Simulation summary

| crystal | system | method | remark | result |
|---|---|---|---|---|
| Sn-for-Ge/Si substitution at the NiSi0.5Ge0.5(10-1)/Si0.5Ge0.5(111) heterointerface | 1.88×10¹⁴ cm⁻² | DFT-r2SCAN | an idealized interface; this method failed its lab check | segregation energy from bulk Si0.5Ge0.5 -0.46 eV; segregation energy from bulk NiSi0.5Ge0.5 -0.48 eV; site-energy difference ΔE (NiSi0.5Ge0.5 interior − Si0.5Ge0.5 interior) 0.02 eV; ΔSBH for electrons (doped − undoped) -0.05 eV |
| tellurium occupying the arsenic site at the boundary between the Al0.25Ga0.75As layer and the underlying GaAs(001) | 1.56×10¹⁴ cm⁻² | DFT-r2SCAN | - | segregation energy from bulk GaAs 0.00 eV; segregation energy from bulk Al0.25Ga0.75As -0.01 eV; site-energy difference ΔE (Al0.25Ga0.75As interior − GaAs interior) 0.01 eV |
| Au(001)/InP(001) interface with S on the P site | 1.43×10¹⁴ cm⁻² | DFT-r2SCAN | the reference site may not be converged; a lone dopant may differ; an idealized interface; this method failed its lab check on Si and Ge | segregation energy from bulk InP -0.80 eV |
| Pd(001) contact on GaN(0001) with Ga replaced by Si at the interface | 1.42×10¹⁴ cm⁻² | DFT-r2SCAN | the reference site may not be converged; a lone dopant may differ; an idealized interface; this method failed its lab check on Si and Ge | segregation energy from bulk GaN -1.32 eV |
| MoSi2(110)/Si(001) interface with Se substituted for Si | 1.12×10¹⁴ cm⁻² | DFT-r2SCAN | the reference site may not be converged; an idealized interface; this method failed its lab check | energy of segregation from the silicon interior to the interface -2.14 eV; segregation energy from bulk MoSi2 -2.79 eV; impurity energy in bulk MoSi2 relative to bulk silicon 0.65 eV |
| Ge_Si at the GaP/Si(001) heterointerface | 0.84×10¹⁴ cm⁻² | DFT-r2SCAN | - | energy of segregation from the silicon interior to the interface -0.03 eV; band line-up shift (GaP minus Si) -0.01 eV |
| Ru-for-Ni substitution at the NiSi/Si interface, NiSi(100) ∥ Si(111) | 1.3×10¹⁴ cm⁻² | DFT-HSE06 | the contact is strongly strained; an idealized interface; the same calculation in r2SCAN failed its lab check | segregation energy from bulk NiSi -0.35 eV |
| substitutional As on the Si site at the type-B NiSi2/Si(111) interface | 1.95×10¹⁴ cm⁻² | DFT-r2SCAN | an idealized interface; this method failed its lab check | energy of segregation from the silicon interior to the interface -0.50 eV; segregation energy from bulk NiSi2 -0.98 eV; impurity energy in bulk NiSi2 relative to bulk silicon 0.48 eV; ΔSBH for electrons (doped − undoped) -0.59 eV |
| C substituting for Si at the C49-TiSi2(010)/Si(001) interface | 0.84×10¹⁴ cm⁻² | DFT-r2SCAN | another sort of site lies lower; the contact is strongly strained; an idealized interface; this method failed its lab check | energy of segregation from the silicon interior to the interface -0.55 eV; segregation energy E_seg referenced to C49-TiSi2 bulk (negative = favors interface) -0.59 eV |
| B in place of Ge or Si at the interface of Ge on Si(110) | 1.59×10¹⁴ per cm² | DFT-r2SCAN | - | energy of segregation from the silicon interior to the interface -0.40 eV; energy of segregation from the germanium interior to the interface 0.13 eV; transfer energy from bulk Si to bulk Ge -0.53 eV |
| interstitial H atom at the interface between C54-TiSi2(111) and the Si(001) substrate | 0.56×10¹⁴ cm⁻² | DFT-r2SCAN | an idealized interface; this method failed its lab check | energy of segregation from the silicon interior to the interface -1.90 eV; ΔE_seg from C54-TiSi2 -0.82 eV; ΔSBH for electrons (doped − undoped) 0.00 eV |
| SiO2 layer on 4H-SiC(0001) with Si replaced by Ge at the interface | 0.58×10¹⁴ cm⁻² | DFT-r2SCAN | an idealized interface; this method failed its lab check | impurity segregation energy at the interface with respect to the 4H-SiC bulk -0.12 eV; ΔV_dopant (electron energy, SiO2 − SiC) 0.00 eV |